Simulation summary

[ωB97M-V//ωB97X-D3(BJ)] intermediate formed when BF3 undergoes gas-phase ligand exchange with BCl3 to yield BClF2 and BCl2F, singlet, with both the reactant and the product bonds (remark: not checked against measurements): H_rel (298 K, separated reactants as zero) = 56.0 kJ/mol
[r2SCAN+rVV10] a shorted capacitor of wurtzite GaN (0001) between Au(111) electrodes, 8 cation planes thick, fcc Au strained to fit the film, abrupt single-domain model, planes counted from the interface that the polarization points away from (remark: not checked against measurements): electronic density of states D(EF) in cation layer 7 = 0.010 per eV per cation, electronic density of states D(EF) in cation layer 8 = 0.055 per eV per cation